PET-OMAD-S (machine-learned potential) predicts that a neutral vacant tellurium site (Va_Te) (next to 3 Nb) in ordered Ta0.5Nb0.5Te2 [P-6m2, No. 187] (24-atom supercell, referenced to the pure elements) (remark: doubtful: it includes the strain energy of another functional's geometry) has a defect formation enthalpy ΔHf of 2.46 eV.
DFT-PBE gives a neutral copper interstitial defect (Cu_i) in Nb2Li16N8O [R-3, No. 148] (27-atom supercell, referenced to the pure elements) a defect formation enthalpy ΔHf of 3.84 eV.
PET-MAD-S 1.6 (machine-learned potential) gives a neutral vacant gallium site (Va_Ga) in ordered Ga0.5Al0.5 [C2/m, No. 12] (36-atom simulation cell, Al-rich chemical potentials) a defect formation enthalpy ΔHf of 0.29 eV.
DFT-PBEsol gives neutral tantalum on the niobium site (Ta_Nb) in NbTaC [P3m1, No. 156] (27-atom supercell, referenced to the pure elements) a defect formation enthalpy ΔHf of -0.14 eV.
DFT-PBEsol gives a neutral O interstitial in Hf2ZrTiO8 [P-42m] (24-atom cell, from the pure elements) (remark: doubtful) a defect formation enthalpy ΔHf of 1.95 eV.
DFT-r2SCAN gives a neutral Ca vacancy (10-fold site) in anti-Ruddlesden-Popper Ca4Sb2O [I4/mmm] (35-atom cell, from the pure elements) a defect formation enthalpy ΔHf of 4.35 eV.
DFT-PBE predicts that a neutral oxygen interstitial defect (O_i) in ordered WSe0.25Te1.75 [Cm, No. 8] (24-atom supercell, referenced to the pure elements) (remark: doubtful: it includes the strain energy of another functional's geometry) has a defect formation enthalpy ΔHf of -0.96 eV.
PET-OMat-S+D3(BJ) (machine-learned potential) predicts that a neutral aluminum interstitial (Al_i) in Al2O3 [R3m, No. 160] (35-atom simulation cell, Al-rich chemical potentials) has a defect formation enthalpy ΔHf of 6.20 eV.
PET-MAD-S 1.6 (machine-learned potential) predicts that a neutral germanium interstitial (Ge_i) in zinc blende Si0.5Ge0.5 (32-atom simulation cell, Si-rich chemical potentials) has a defect formation enthalpy ΔHf of 3.89 eV.
MACE-MPA-0 (machine-learned potential) gives a neutral vacant cesium site (Va_Cs) in Hg2Cs [Fd-3m, No. 227] (24-atom simulation cell, Hg-rich chemical potentials) a defect formation enthalpy ΔHf of -0.64 eV.
DFT-r2SCAN predicts that a neutral vacant indium site (Va_In) (site 4 of 5) in ordered InP0.6Sb0.4 [Cm, No. 8] (30-atom supercell, referenced to the pure elements) (remark: doubtful) has a defect formation enthalpy ΔHf of 2.96 eV.
DFT-PBEsol gives a neutral O vacancy (site 3 of 5) in MgH2MoO5 [P-1] (36-atom cell, from the pure elements) a defect formation enthalpy ΔHf of 5.34 eV.
DFT-PBE predicts that a neutral Si vacancy in PbSi4C5 [I-4] (30-atom cell, from the pure elements) (remark: doubtful: it includes the strain energy of another functional's geometry) has a defect formation enthalpy ΔHf of 7.54 eV.
DFT-r2SCAN predicts that a neutral vacant lithium site (Va_Li) in chalcopyrite InLiTe2 [I-42d, No. 122] (32-atom supercell, referenced to the pure elements) has a defect formation enthalpy ΔHf of 2.97 eV.
DFT-PBE gives a neutral vacant antimony site (Va_Sb) in Ga2InAs2Sb [P3m1, No. 156] (24-atom supercell, referenced to the pure elements) (remark: doubtful: it includes the strain energy of another functional's geometry) a defect formation enthalpy ΔHf of 1.70 eV.
PET-OMat-S (machine-learned potential) gives a neutral yttrium interstitial (Y_i) in TaYO4 [P21, No. 4] (24-atom supercell, referenced to the pure elements) a defect formation enthalpy ΔHf of 3.74 eV.
DFT-PBEsol gives a neutral V vacancy in Nb2VTiN4 [P-3m1] (32-atom cell, from the pure elements) a defect formation enthalpy ΔHf of 3.06 eV.
DFT-PBEsol gives a neutral indium interstitial (In_i) in ordered In0.25Ga0.75Sb [P-4m2, No. 115] (32-atom supercell, referenced to the pure elements) a defect formation enthalpy ΔHf of 1.49 eV.
MACE-MPA-0 (machine-learned potential) gives a neutral vacant selenium site (Va_Se) (site 2 of 3) in ordered MgS0.25Se0.75 [R3m, No. 160] (32-atom supercell, referenced to the pure elements) a defect formation enthalpy ΔHf of 4.44 eV.
DFT (LDA) predicts that a neutral single vacancy (Va_Hg) (14-fold site) in Hg [P6/mmm, No. 191] (27-atom supercell, referenced to the pure elements) has a defect formation enthalpy ΔHf of 0.89 eV.
DFT-PBEsol gives a neutral vacant barium site (Va_Ba) in ordered Ba0.5Sr0.5Si2 [P2/m, No. 10] (24-atom supercell, referenced to the pure elements) a defect formation enthalpy ΔHf of 2.81 eV.
PBEsol+D3(BJ) predicts that a neutral vacant sulfur site (Va_S) (next to 1 Cd and 3 Mg) in MgCd2S3 [P3m1, No. 156] (24-atom supercell, referenced to the pure elements) (remark: doubtful: it includes the strain energy of another functional's geometry) has a defect formation enthalpy ΔHf of 3.95 eV.
AM05 gives a neutral vacant oxygen site (Va_O) in tetragonal HfO2 (24-atom simulation cell, Hf-rich chemical potentials) (remark: doubtful: it includes the strain energy of another functional's geometry) a defect formation enthalpy ΔHf of 1.07 eV.
DFT-PBEsol predicts that neutral aluminum on the gallium site (Al_Ga) (site 1 of 2) in ordered Ga0.5Al0.5As [Cm, No. 8] (32-atom supercell, referenced to the pure elements) has a defect formation enthalpy ΔHf of -0.26 eV.